CrCuSr<sub>4</sub>O<sub>6</sub> (Cmcm); PBE+U; lattice parameter along the a axis: 12.77 Å; cell parameter along the b axis: 5.371 Å; lattice parameter c: 10.88 Å
LiZnNbO<sub>4</sub> (lithium zinc niobate) (P4<sub>1</sub>22), +0.8% uniaxial deformation along [001]; vdW-DF-cx; electron effective mass m*: 0.92 m_0
Zn<sub>2</sub>CdMgSe<sub>4</sub> (Pm); DFT (PBEsol); formation energy per atom: -0.8 eV per atom
SnCdO2 (P4mm), on the lattice of SnZnO2; PBEsol+D3; electron effective mass m*: 0.33 m_0
Cd2MgTe3 (I-4m2); DFT (PBEsol); bulk modulus K: 40 GPa
NbTaK<sub>2</sub>O<sub>6</sub> (R3m), (11-20) in-plane biaxial strain of -4.5%, no out-of-plane cell relaxation; r2SCAN meta-GGA (remark: doubtful); elastic strain energy: 79.34 meV atom⁻¹
CuAu-ordered AlGaN<sub>2</sub>; DFT (PBE); calculated minimum direct energy gap: 2.655 eV
Ga<sub>3</sub>Y (Pm-3m); PET-OMAD-S (machine-learned potential) (remark: without LO-TO splitting); highest phonon wavenumber at q = 0 (without LO–TO splitting): 203 cm⁻¹
W<sub>2</sub>Se<sub>3</sub>Te (P2<sub>1</sub>/m); PET-OMat-S+D3(BJ) (machine-learned potential); Hill shear modulus: 33.17 GPa; Hill-averaged Young's modulus: 82.01 GPa; total energy with respect to the Pmn21-ordered phase: 1.268 meV atom⁻¹; Poisson's ratio (Voigt–Reuss–Hill average): 0.236
CrVLu<sub>2</sub>O<sub>6</sub> (P4/mmm), in the Pr<sub>2</sub>VCrO<sub>6</sub> lattice; DFT (PBE); near-Fermi-level density of states (DOS, window half-width ≈ 0.2 eV): 0.335 states/eV per atom; near-E<sub>F</sub> spin polarization: 62.18 %; maximum local spin moment: 2.653 Bohr magnetons
NaLiSO<sub>4</sub> (lithium sodium sulfate) (P6<sub>3</sub>); r2SCAN meta-GGA; electron effective mass m*: 0.61 m_0
GeMoCSn (R3m); vdW-DF-cx; near-Fermi-level density of states (DOS, window half-width ≈ 0.2 eV): 0.884 states/eV per atom; Fermi-surface average of v<sub>F</sub>: 3.846 10⁵ m/s